Calculated properties

PBEsol (partly with r2SCAN force constants) + T-matrix and Boltzmann transport gives the point defect Br_O in rhombohedral indium gallium zinc oxide (No. 160) (defects of charge +1 on oxygen sites surrounded by 1 Ga and 3 Zn, ordered structural model, phonon scattering by carriers ignored, mean over crystal directions) (remark: the same calculation in r2SCAN missed its lab check on dopants that give free carriers; the defect's scattering is probably a little low; the real, disordered material conducts heat much less well) a κph (T = 300 K, n_def = 1 × 10¹⁷ cm⁻³) of 22.7 W/(m K), a 300 K lattice thermal conductivity at a defect density of 1E18 cm-3 of 22.6 W/(m K), a kL (300 K, defect conc. 1e19 cm⁻³) of 21.6 W/(m K), a κph (T = 300 K, N_def = 1 × 10²⁰ cm⁻³) of 17.5 W/(m K) and a lattice thermal conductivity (LTC) with 1 × 10^21 defects/cm^3 at T = 300 K of 10.8 W/(m K).

DFT (LDA) gives a bilayer of PtSSe (Se-Pt-S from the bottom) on GaS sliding from AbbA BcA to AbbA CaB stacking (sites lettered from the bottom, anions in capitals, strained to a common lattice) (remark: not checked against measurements) a peak interlayer shear stress (out of AbbA CaB stacking) of 446 MPa.

DFT (r2SCAN) gives Pt on Hf's site in HfZrO4 (Pc) (polar orthorhombic phase, Hf and Zr in alternate (001) planes, charge -4) (remark: such values missed their lab check) an O 1s XPS binding energy shift from the pristine host (initial-state approximation, one atom 3.1 Å away from the defect center) of -1.01 eV, an O 1s XPS binding energy shift from the pristine host (initial-state approximation, one atom 3.2 Å away from the defect center) of -0.49 eV, an O 1s XPS binding energy shift from the pristine host (initial-state approximation, one atom 3.5 Å away from the defect center) of -0.51 eV, an O 1s XPS binding energy shift from the pristine host (initial-state approximation, one atom 3.6 Å away from the defect center) of -0.53 eV and an O 1s XPS binding energy shift from the pristine host (initial-state approximation, one atom 3.7 Å away from the defect center) of -0.73 eV.

rev-vdW-DF2 predicts that the TaI5* + Si* → TaI4* + SiI* step on Si-terminated TaSi2(10-12) bearing a Si precoverage of 11.8 atoms per nm² (in-plane cell area 1.53 nm²) (remark: this method missed its lab check on clean surfaces' barriers; the barrier may be too high, as the path starts above the reactants' lowest state; the surface itself rearranges; the clean surface was searched harder than the layer) has a ΔEa,app (covered − clean), with gas-phase reference states of 0.77 eV.

PBEsol on HSE06 geometries predicts that the H_i-Ta_Zr associate in baddeleyite (zirconia) (charge -1, spin 1/2, about C1 symmetry, nucleus: Ta with 1 H at 1.81 Å and 7 O at 2.07 to 2.32 Å, part of the defect and with the most spin) has a net spin within the atom's Voronoi cell of 0.486 electrons.

PBE0-D3(BJ)/SMD//B3LYP-D4 gives the aqueous oxidation of the Si-Si bond of SiH(OSiH3)2-SiH3 (a cluster model of silicon's native oxide) by ClO⁻ (explicit solvation by 3 extra waters, 1 molar etchant, oxidation in more than one elementary step) (remark: this method missed its lab check) a Gibbs free energy of the reactant complex relative to the separated reactants at 25 °C of 37.4 kJ mol⁻¹, a Gibbs free energy of the first transition state (Si-O bond formation) relative to the separated reactants at 25 °C of 40.4 kJ mol⁻¹, a Gibbs free energy of the intermediate (adduct) relative to the separated reactants at 25 °C of 23.1 kJ mol⁻¹, a Gibbs energy of the second transition state relative to the separated reactants (Si-O forms, Si-Si breaks and O-Cl breaks, 25 °C) of 30.4 kJ/mol and a ΔG of the product complex vs. separated reactants (25 °C) of -469.2 kJ mol⁻¹.

PBEsol ΔSCF on r2SCAN geometries gives the H_i-Na_Sn associate in α-tin monoxide (No. 129) (charge 0, atom: O with 1 H at 0.99 Å, 2 Sn at 2.20 to 2.26 Å and 1 Na at 2.26 Å, 1.0 Å from the defect) (remark: such values missed their lab check) a ΔEB(O 1s) relative to the perfect crystal of 1.15 eV.

PBEsol with a finer k-mesh on r2SCAN+rVV10 geometries gives a shorted capacitor of wurtzite Ga0.67Sc0.33N (0001) between Al-ended IrAl(001) electrodes (8 cation planes thick, ordered alloy with zigzag chains of the rarer cation, CsCl-type IrAl strained to fit the film, abrupt single-domain model) (remark: the same calculation in r2SCAN+rVV10 missed its lab check; includes any change in the interface's bonding) a change in electron Schottky barrier height on polarization reversal (P away from minus toward the electrode) of -1.18 eV.

LDA on r2SCAN+rVV10 geometries gives a short-circuited metal-ferroelectric-metal capacitor with (001)-oriented Pca21 Hf0.5Zr0.5O2 and RuAl(110) electrodes (8 cation planes thick, ordered alloy, CsCl-type RuAl strained to fit the film, abrupt single-domain model, polarization counted from cubic fluorite, with 1/2 O removed and 1/2 F added for each outermost cation at its top interface, polarized toward the top interface) (remark: not checked against measurements; includes any change in the interface's reconstruction) an energy change from the stoichiometric interface (relative to O2 and F2 at 0 K, uncorrected) of 0.00 eV per O replaced.

r2SCAN+rVV10 predicts that ZnEt2 adsorbed on Ge(111), with one Cl on each top Ge atom (non-dissociative adsorption, θ = 0.80 nm⁻²) (remark: at best metastable, as a reacted form is lower in r2SCAN+rVV10) has a net QTAIM charge of the adsorbate of 0.01 e and a VL shift upon adsorption of 0.03 eV.

a mean-field microkinetic model on rev-vdW-DF2 (worse than guessing on published processes) gives three-step thermal ALD of Ti5Si3 with TiF4, SiHCl3 and H2 pulses, in that order, on Ti5Si3(0001) with mixed Si–Ti termination (doses: 10 Pa for 2 s then 100 Pa for 10 s then 100 Pa for 10 s, with 5 s purges) (remark: this model missed its lab check; some by-products' volatility is assumed; no growth of Ti5Si3; that may be false, as this functional puts deposition too far uphill) a net per-cycle Si growth at 200 °C of -0.061 atoms/nm² and a net per-cycle Ti growth at 200 °C of -0.10 atoms/nm².

binary-encounter-Bethe (BEB) theory on G0W0 levels//ωB97X-D3(BJ) predicts that gaseous Ni(CO)2(thf) (name: dicarbonyl(tetrahydrofuran)nickel) (remark: not checked against measurements) has a total electron-impact ionization cross section Q_ion(8 eV) of 0.249 Å², a total electron-impact ionization cross section Q_ion(10 eV) of 0.937 Å², a total electron-impact ionization cross section Q_ion(12 eV) of 1.64 Å², a total electron-impact ionization cross section Q_ion(15 eV) of 3.13 Å², a total electron-impact ionization cross section Q_ion(20 eV) of 7.43 Å² and a total electron-impact ionization cross section Q_ion(30 eV) of 14.5 Å².